Computed values

At the HISS level, the hydrogen interstitial complexed with oxygen at the carbon position in 4H-SiC [P6₃mc] (C(h) site, total magnetization 0 μ_B (q = +3) and 1 μ_B (q = +2)) (remark: one charge is never the lowest (negative U); the pair isn't bound at some charges; such values missed their lab check) shows a vertical emission energy if radiative (electron capture at charge +3) of 1.04 eV, a vertical photoionization energy (electron release from charge +2) of 2.95 eV, a vertical emission energy if radiative (hole capture at charge +2) of 0.73 eV and a vertical photoionization energy (hole release from charge +3) of 2.64 eV.
At the DD-r2SCAN level, rhenium at the gallium position in beta-Ga₂O₃ (Ga site in a shell of 4 O, mean radius 1.84 Å, charge states +4 and +3 with net moments of 0 μB and 1 μB respectively, the +3 state being metastable) (remark: such values missed their lab check) shows a vertical emission energy if radiative (electron capture at charge +4) of 2.34 eV and a vertical photoionization energy (electron release from charge +3) of 5.42 eV.
At the HISS level, the tungsten interstitial in alpha-Al₂O₃ [R3̄c] (spin-polarized, total moment 0 μB at charge state +6 and 1 μB at charge state +5, not the lowest-energy structure but a metastable one at charge state +5) (remark: the same atoms are lower as another defect; one charge is never the lowest (negative U); an unsure charge correction; such values missed their lab check) shows a vertical emission energy if radiative (electron capture at charge +6) of 7.55 eV and a vertical photoionization energy (hole release from charge +6) of 1.90 eV.
At the DD-r2SCAN level, antimony at the nitrogen position in wurtzite AlN [P6₃mc] (spin state with total moment 1 μB for defect charge +1 and 0 μB for defect charge 0) (remark: such values missed their lab check) shows a vertical emission energy if radiative (electron capture at charge +1) of 3.37 eV, a vertical photoionization energy (electron release from charge 0) of 4.94 eV, a vertical emission energy if radiative (hole capture at charge 0) of 1.71 eV and a vertical photoionization energy (hole release from charge +1) of 3.28 eV.
At the HSE06 level, Mg on C's site in C [Fd-3m] (net spin 2 μB at charge 0 and 1 μB at charge -1) (remark: such energies were too low in their lab check) shows a vertical emission energy if radiative (electron capture at charge 0) of 3.08 eV, a vertical photoionization energy (electron release from charge -1) of 3.33 eV, a vertical emission energy if radiative (hole capture at charge -1) of 1.97 eV and a vertical photoionization energy (hole release from charge 0) of 2.22 eV.
According to HSE06, lead at the cadmium position in sphalerite-type CdTe (spin state with total moment 0 μB for defect charge +2 and 1 μB for defect charge +1) (remark: such energies were too low in their lab check) has a vertical emission energy if radiative (electron capture at charge +2) of 1.16 eV and a vertical photoionization energy (hole release from charge +2) of 0.36 eV.
At the HSE06 level, the silicon self-interstitial complexed with a substitutional zinc impurity in Si-I (spin state with total moment 1 μB for defect charge +1 and 0 μB for defect charge 0) (remark: it has rearranged away from the named sites; such energies were too low in their lab check) shows a vertical emission energy if radiative (electron capture at charge +1) of 0.41 eV, a vertical photoionization energy (electron release from charge 0) of 0.43 eV, a vertical emission energy if radiative (hole capture at charge 0) of 0.71 eV and a vertical photoionization energy (hole release from charge +1) of 0.73 eV.
At the HSE06 level, cobalt at the tin position in rutile SnO₂ [P4₂/mnm] (spin state with total moment 2 μB for defect charge +1 and 1 μB for defect charge 0) (remark: the spin is unsure; such energies were too low in their lab check) shows a vertical emission energy if radiative (electron capture at charge +1) of 2.15 eV and a vertical photoionization energy (hole release from charge +1) of 0.71 eV.
According to r²SCAN, the fluorine interstitial complexed with calcium at the hafnium position in monoclinic HfO₂ [P2₁/c] (spin-polarized, total moment 1 μB at charge state -2 and 0 μB at charge state -3, not the lowest-energy structure but a metastable one at charge state -3) (remark: one charge is never the lowest (negative U); such energies were too low in their lab check) has a vertical emission energy if radiative (electron capture at charge -2) of 1.32 eV.
At the r²SCAN level, the hydrogen interstitial complexed with aluminum at the silicon position in beta-Si₃N₄ (spin state with total moment 1 μB for defect charge -1 and 0 μB for defect charge -2) (remark: one charge is never the lowest (negative U); it has rearranged away from the named sites; the pair isn't bound at some charges; such energies were too low in their lab check) shows a vertical emission energy if radiative (electron capture at charge -1) of 0.69 eV, a vertical photoionization energy (electron release from charge -2) of 4.27 eV, a vertical emission energy if radiative (hole capture at charge -2) of 0.71 eV and a vertical photoionization energy (hole release from charge -1) of 4.30 eV.
According to HISS, a sulfur-vacancy complex in Ge-I (spin state with total moment 1 μB for defect charge -1 and 0 μB for defect charge -2) (remark: such values missed their lab check) has a vertical emission energy if radiative (electron capture at charge -1) of 0.24 eV, a vertical photoionization energy (electron release from charge -2) of 0.51 eV, a vertical emission energy if radiative (hole capture at charge -2) of 0.56 eV and a vertical photoionization energy (hole release from charge -1) of 0.82 eV.
At the HISS level, gallium at the titanium position in rutile TiO₂ [P4₂/mnm] (spin state with total moment 2 μB for defect charge +1 and 1 μB for defect charge 0) (remark: depends on the cell's size; such values missed their lab check) shows a vertical emission energy if radiative (electron capture at charge +1) of 1.76 eV.
At the HSE06 level, zirconium at the gallium position in zinc-blende GaP (spin state with total moment 1 μB for defect charge 0 and 2 μB for defect charge -1) (remark: such energies were too low in their lab check) shows a vertical emission energy if radiative (electron capture at charge 0) of 0.21 eV, a vertical photoionization energy (electron release from charge -1) of 0.36 eV, a vertical emission energy if radiative (hole capture at charge -1) of 1.90 eV and a vertical photoionization energy (hole release from charge 0) of 2.05 eV.
At the HSE06 level, vanadium at the lanthanum position in hexagonal La₂O₃ [P3̄m1] (spin state with total moment 1 μB for defect charge +3 and 0 μB for defect charge +2) (remark: such energies were too low in their lab check) shows a vertical emission energy if radiative (electron capture at charge +3) of 3.58 eV.
At the HISS level, a vacant gallium site complexed with calcium at the gallium position in wurtzite GaN (spin state with total moment 1 μB for defect charge +1 and 0 μB for defect charge 0) (remark: the same atoms are lower as another defect; such values missed their lab check) shows a vertical emission energy if radiative (electron capture at charge +1) of 1.90 eV, a vertical photoionization energy (electron release from charge 0) of 3.43 eV, a vertical emission energy if radiative (hole capture at charge 0) of 0.63 eV and a vertical photoionization energy (hole release from charge +1) of 2.16 eV.
At the HISS level, mercury at the titanium position in tetragonal SrTiO₃ (spin-polarized, total moment 1 μB at charge state +1 and 0 μB at charge state 0, not the lowest-energy structure but a metastable one at charge state +1) (remark: one charge is never the lowest (negative U); depends on the cell's size; may include a distortion of the host itself; such values missed their lab check) shows a vertical emission energy if radiative (electron capture at charge +1) of 1.41 eV, a vertical photoionization energy (electron release from charge 0) of 3.72 eV, a vertical emission energy if radiative (hole capture at charge 0) of 0.33 eV and a vertical photoionization energy (hole release from charge +1) of 2.65 eV.
According to DD-r2SCAN, a vacancy of Si in ZrSiO4 [I41/amd] (net spin 1 μB at charge -3 and 0 μB at charge -4) (remark: one charge is never the lowest (negative U); such values missed their lab check) has a vertical emission energy if radiative (electron capture at charge -3) of 2.32 eV, a vertical photoionization energy (electron release from charge -4) of 5.80 eV, a vertical emission energy if radiative (hole capture at charge -4) of 1.88 eV and a vertical photoionization energy (hole release from charge -3) of 5.36 eV.
At the r²SCAN level, sulfur at the oxygen position in ordered Hf₀.₅Zr₀.₅O₂ [Pc] (O position, neighbour shell 2 Hf + 1 Zr averaging 2.11 Å, spin moment 1 μB at q = +1, 0 μB at q = 0) (remark: one charge is never the lowest (negative U); the host also self-traps holes; such energies were too low in their lab check) shows a vertical emission energy if radiative (hole capture at charge 0) of 0.09 eV and a vertical photoionization energy (hole release from charge +1) of 1.78 eV.
According to HISS, nickel at the zinc position in cubic ZnTe (spin state with total moment 2 μB for defect charge 0 and 1 μB for defect charge -1) (remark: such values missed their lab check) has a vertical emission energy if radiative (electron capture at charge 0) of 1.41 eV, a vertical photoionization energy (electron release from charge -1) of 1.74 eV, a vertical emission energy if radiative (hole capture at charge -1) of 0.89 eV and a vertical photoionization energy (hole release from charge 0) of 1.22 eV.
According to r²SCAN, the hydrogen interstitial complexed with phosphorus at the silicon position in α-quartz SiO₂ (spin-polarized, total moment 1 μB at charge state +1 and 0 μB at charge state 0, not the lowest-energy structure but a metastable one at charge state +1) (remark: one charge is never the lowest (negative U); such energies were too low in their lab check) has a vertical emission energy if radiative (electron capture at charge +1) of 1.08 eV and a vertical photoionization energy (hole release from charge +1) of 5.53 eV.
According to r²SCAN, magnesium at the boron position in h-BN [P6₃/mmc] (spin state with total moment 1 μB for defect charge 0 and 0 μB for defect charge -1) (remark: it has rearranged away from the named sites; such energies were too low in their lab check) has a vertical emission energy if radiative (electron capture at charge 0) of 2.66 eV, a vertical photoionization energy (electron release from charge -1) of 3.75 eV, a vertical emission energy if radiative (hole capture at charge -1) of 1.04 eV and a vertical photoionization energy (hole release from charge 0) of 2.12 eV.
At the DD-r2SCAN level, a vacant silicon site complexed with antimony at the silicon position in zinc-blende Si₀.₅Ge₀.₅ (ordered alloy, total magnetic moment 0 μB for q = +1 and 1 μB for q = 0) (remark: the same atoms are lower as another defect; the spin is unsure; such values missed their lab check) shows a vertical emission energy if radiative (electron capture at charge +1) of 0.78 eV, a vertical photoionization energy (electron release from charge 0) of 0.97 eV, a vertical emission energy if radiative (hole capture at charge 0) of 0.13 eV and a vertical photoionization energy (hole release from charge +1) of 0.32 eV.
At the HISS level, Ag on Ge's site in rutile GeO2 [P42/mnm] (net spin 2 μB at charge -1 and 1 μB at charge -2) (remark: such values missed their lab check) shows a vertical emission energy if radiative (electron capture at charge -1) of 0.56 eV, a vertical photoionization energy (electron release from charge -2) of 2.60 eV, a vertical emission energy if radiative (hole capture at charge -2) of 2.44 eV and a vertical photoionization energy (hole release from charge -1) of 4.48 eV.
According to HSE06, vanadium at the zirconium position in monoclinic ZrO₂ [P2₁/c] (spin state with total moment 0 μB for defect charge +1 and 1 μB for defect charge 0) (remark: such energies were too low in their lab check) has a vertical emission energy if radiative (electron capture at charge +1) of 2.23 eV and a vertical photoionization energy (electron release from charge 0) of 4.55 eV.